First-principles data

Calculations on a surface Ti atom (bonded to 3 N, and to 2 F of the adsorbate; 1.0 Å above the adsorbate-free surface's top heavy atom) beside reacted F2 (split into 2 × F (on Ti)) on (111) face of TiN with NH filling all positions of the missing next nitrogen layer (at a coverage of 1.08/nm²) with RPBE ΔSCF on r2SCAN+rVV10 geometries (remark: its lab check passed, but had no case like this; an idealized termination; its calibration, in a metal, may not carry over; other products may be lower) yield a Ti 2p3/2 core-level binding energy (CLBE, Fermi-level reference, aligned to one measured peak) of 456.12 eV.

With PBEsol ΔSCF on r2SCAN+rVV10 geometries, we obtain for a surface Ti atom (bonded to 5 O and H; 0.9 Å below the adsorbate-free surface's top heavy atom) beside intact adsorbed trisilylamine on pristine (101) facet of anatase TiO2 (at a coverage of 0.86/nm²) (remark: its lab check passed, but had no case like this; its calibration, in a metal, may not carry over; at best metastable, as a reacted form is lower; less sure, as electrons probably drifted into a level that the hole pulls down; less sure for a transition metal in a compound) a binding energy Eb of the titanium 2p3/2 level with respect to the vacuum level of the surface without adsorbates (calibrated to one measured line) of 462.82 eV.